According to r2SCAN, the InGa2P3(010) surface [Imm2, #44] (film thickness 17.7 Å) (remark: doubtful: it includes the strain energy of another functional's geometry) has a surface energy per unit area of 0.86 J m-2.